1. SnGeO4 in Cmmm, orthorhombic, under uniaxial strain of +2% in the [001] direction: rigid-ion Morse (force field) volume 10.7 Å3/atom
2. Li2V3TeO8 in P63mc, hexagonal: PBE+U volume 11.2 Å3/atom